Computed values

| formula | symmetry | functional | calculated excess of the smallest direct bandgap over the fundamental bandgap at the DD-RSH-CAM level [eV] |
|---|---|---|---|
| RbAlF4 | P4/mbm | DD-RSH-CAM with spin-orbit coupling | 0.18 |
| tetragonal ordered ZnSe0.5S0.5 | No. 115 | DD-RSH-CAM with spin-orbit coupling | 0.00 |
| Ra5Ta4O15 | P-3m1 | DD-RSH-CAM with spin-orbit coupling | 0.01 |
| trigonal CaBeO2 | No. 152 | DD-RSH-CAM | 0.22 |
| triclinic Al2Ge4O11 | No. 2 | DD-RSH-CAM with spin-orbit coupling | 0.31 |
| MgAl2Te4 | I-4 | DD-RSH-CAM with spin-orbit coupling | 0.04 |
| CaS | F-43m | DD-RSH-CAM | 0.10 |
| tetragonal Li2PbMgO4 | No. 119 | DD-RSH-CAM with spin-orbit coupling | 0.81 |